We ran Boltzmann equation in the hybrid HSE06 on La2(CN2)NCl [Cmmm] and found that its HSE06 BTE fraction of phonon thermal conductivity arising from intermode tunneling at room temperature is 10.85 %, its max-to-min anisotropy ratio of the phonon thermal conductivity at room temperature from HSE06 BTE calculations is 2.62, its lattice thermal conductivity along the least conductive direction at room temperature (BTE, HSE06) is 1.78 W m-1 K-1, its mean frequency-normalised phonon linewidth at room temperature from HSE06 Boltzmann transport is 2.69 % and its directionally averaged HSE06 κ_L at room temperature is 2.84 W m-1 K-1.
As measured, AlAs (F-43m) has a thermal conductivity of 0.8 W/(cm K) (zincblende). We ran Boltzmann equation in the hybrid HSE06 on zinc-blende aluminum arsenide [F-43m, cubic] and found that its HSE06 BTE fraction of phonon thermal conductivity arising from intermode tunneling at room temperature is 0.32 %, its max-to-min anisotropy ratio of the phonon thermal conductivity at room temperature from HSE06 BTE calculations is 1.00, its lattice thermal conductivity along the least conductive direction at room temperature (BTE, HSE06) is 98.08 W m-1 K-1, its mean frequency-normalised phonon linewidth at room temperature from HSE06 Boltzmann transport is 0.25 % and its directionally averaged HSE06 κ_L at room temperature is 98.08 W m-1 K-1.
We ran Boltzmann equation in the hybrid HSE06 on stannite Cu2CdSnS4 [I-42m] and found that its HSE06 BTE fraction of phonon thermal conductivity arising from intermode tunneling at room temperature is 2.00 %, its max-to-min anisotropy ratio of the phonon thermal conductivity at room temperature from HSE06 BTE calculations is 1.16, its lattice thermal conductivity along the least conductive direction at room temperature (BTE, HSE06) is 5.76 W m-1 K-1, its mean frequency-normalised phonon linewidth at room temperature from HSE06 Boltzmann transport is 2.40 % and its directionally averaged HSE06 κ_L at room temperature is 6.36 W m-1 K-1.
We ran Boltzmann equation in the hybrid HSE06 on calcium zirconium oxide (Ca6ZrO8) [Fm-3m, cubic] and found that its HSE06 BTE fraction of phonon thermal conductivity arising from intermode tunneling at room temperature is 6.53 %, its max-to-min anisotropy ratio of the phonon thermal conductivity at room temperature from HSE06 BTE calculations is 1.00, its lattice thermal conductivity along the least conductive direction at room temperature (BTE, HSE06) is 6.89 W m-1 K-1, its mean fractional phonon linewidth ⟨Γ/ω⟩ at room temperature from HSE06 is 2.0 % and its directionally averaged HSE06 κ_L at room temperature is 6.89 W m-1 K-1.
When lanthanum stannate [Fd-3m, cubic] is calculated with Boltzmann equation in the hybrid HSE06, the HSE06 BTE fraction of phonon thermal conductivity arising from intermode tunneling at room temperature is 6.86 %, the max-to-min anisotropy ratio of the phonon thermal conductivity at room temperature from HSE06 BTE calculations is 1.00, the lattice thermal conductivity along the least conductive direction at room temperature (BTE, HSE06) is 6.54 W m-1 K-1, the mean frequency-normalised phonon linewidth at room temperature from HSE06 Boltzmann transport is 2.34 %, the orientationally averaged κ_ph at room temperature from the BTE with HSE06 force constants is 6.54 W m-1 K-1 and the average lattice thermal conductivity at room temperature for a grain size of 20 nm (HSE06) is 2.18 W m-1 K-1.
When EuCO3 [Pnma] is calculated with Boltzmann equation in the hybrid HSE06, the HSE06 BTE fraction of phonon thermal conductivity arising from intermode tunneling at room temperature is 12.28 % and the mean fractional phonon linewidth ⟨Γ/ω⟩ at room temperature from HSE06 is 5.8 %.
Experimentally, Ga2O3 (C2/m) has a thermal conductivity of 0.2 W/(cm K) (β). We ran Boltzmann equation in the hybrid HSE06 on β-gallium oxide [C2/m, monoclinic] and found that its HSE06 BTE fraction of phonon thermal conductivity arising from intermode tunneling at room temperature is 2.02 %, its max-to-min anisotropy ratio of the phonon thermal conductivity at room temperature from HSE06 BTE calculations is 1.65, its lattice thermal conductivity along the least conductive direction at room temperature (BTE, HSE06) is 12.56 W m-1 K-1, its mean fractional phonon linewidth ⟨Γ/ω⟩ at room temperature from HSE06 is 1.4 % and its directionally averaged HSE06 κ_L at room temperature is 16.35 W m-1 K-1.
When CuGa2AsTe2 [I-4m2] is calculated with Boltzmann equation in the hybrid HSE06, the HSE06 BTE fraction of phonon thermal conductivity arising from intermode tunneling at room temperature is 0.59 %, the max-to-min anisotropy ratio of the phonon thermal conductivity at room temperature from HSE06 BTE calculations is 1.82, the lowest principal lattice thermal conductivity κ_lat at room temperature with the HSE06 hybrid functional is 7.60 W m-1 K-1, the mean frequency-normalised phonon linewidth at room temperature from HSE06 Boltzmann transport is 0.76 % and the orientationally averaged κ_ph at room temperature from the BTE with HSE06 force constants is 11.77 W m-1 K-1.